First-principles data

r²SCAN predicts that BaLu2S4 in P2/m has an ion-clamped dielectric constant of 4.91, a lowest optic-mode frequency ω_opt,min of 54 cm^-1 and a highest phonon frequency of 320 cm^-1.
PBE predicts that YPt2Ga2 in I4/mmm (wavelength: 633, thickness: 10) has a smallest principal plasma frequency ħω_p of 5.31 eV, a reflectance R at λ = 633 nm of 68 %, a plasmonic figure of merit −ε′/ε″ at 633 nm of 1.12, a CIE L* of 73, an a* value of 20 and a b* component in CIE L*a*b* color space of 4.
r²SCAN gives Na2(BF4)F in I41/amd an ion-clamped dielectric constant of 1.69.
r²SCAN predicts that AgP6I in P-1 has an electron DOS mass of 0.46 mₑ, an electron effective mass in the lightest direction of 0.22 mₑ, a heaviest principal electron mass of 1.23 mₑ, an energy separation to the next conduction band at the CBM of 0.32 eV, a hole density-of-states effective mass of 2.02 mₑ and a smallest principal effective mass of holes of 0.23 mₑ.